Simulation summary

## ZnSrAsH [P3m1, No. 156]
revTPSS results
electron band mass: 0.19 m_0

## LaHTeSe [Pm, No. 6]
rVV10 results
electron band mass: 1.21 m_0

## Ga2Te2S [Cc, No. 9]
WC results
electron band mass: 0.40 m_0

## Cd2AuAgCs2Se4 [C2/m, No. 12]
PBEsol+D3 results
electron band mass: 0.27 m_0

## ZnCdBr4 [P2221]
OFR2 results
electron band mass: 0.39 m_0

## Sr4MgS5 [I4/mmm]
r2SCAN results
electron band mass: 0.46 m_0

## MgGeTeO6 [P312, No. 149]
AK13 results
electron band mass: 0.56 m_0

## AlIrHfSr [F-43m, No. 216]
BEEF-vdW results
electron band mass: 0.80 m_0

## SnNa2MgSSe3 [Cm, No. 8]
BEEF-vdW results
electron band mass: 0.28 m_0

## YLiSe2 [P-3m1]
mTASK results
electron band mass: 0.55 m_0

## ordered Mg0.25Zn0.5Cd0.25Te0.5Se0.5 [Pm, No. 6]
r2SCAN results
electron band mass: 0.15 m_0

## ordered Mg0.25Cd0.25Zn0.5Te [Amm2, No. 38]
PBEsol results
electron band mass: 0.09 m_0

## GaAgSO5 [C2/c, No. 15]
r2SCAN results
electron band mass: 0.41 m_0

## RhAgCs2F6 [Fm-3m, No. 225]
PBEsol results
electron band mass: 0.89 m_0

## BaSbO3 [R-3]
SCAN results
electron band mass: 0.29 m_0

## GaBa2SbO6 [Fm-3m, No. 225]
AK13 results
electron band mass: 0.19 m_0

## MgCa3C6 [Pm, No. 6]
PBEsol results
electron band mass: 0.83 m_0

## ZnBa2O2Cl2 [C2/m, No. 12]
SCAN+rVV10 results
electron band mass: 0.46 m_0

## HgLiKS2 [I-4m2, No. 119]
r2SCAN results
electron band mass: 0.23 m_0

## ZnBa2O2Br2 [C2/m, No. 12]
r2SCAN+D3(BJ)-ATM results
electron band mass: 0.41 m_0

## PbLi2GeSe4 [I-42m, No. 121]
PBEsol results
electron band mass: 0.32 m_0

## NaInTe2 [P-4m2]
mTASK results
electron band mass: 0.27 m_0

## ordered In0.4Ga0.2Al0.4P [I-4m2, No. 119]
r2SCAN results
remark: doubtful
electron band mass: 0.33 m_0

## Zr2HfS6 [C2/m, No. 12]
HSE06+D3(BJ) results
remark: doubtful
electron band mass: 0.61 m_0